Simulation summary

ZrS$_{2}$(0001) on a cubic C(100) substrate, lattice match 4 was studied in r²SCAN+rVV10, where its minimum atom–atom distance between film and substrate equals 1.77 Å.

Ti$_{2}$InN(0001) on a Rb$_{2}$Te(111) substrate was studied in r²SCAN+rVV10, where its minimum atom–atom distance between film and substrate equals 2.89 Å and its potential step due to the interface dipole equals 4.10 eV.